- Ca₅Al₂ in Ibam, no. 72: r2SCAN states at the Fermi level 0.34 per eV per atom
- ScMn₆Si₆ in P6/mmm, no. 191: r2SCAN bulk modulus 164 GPa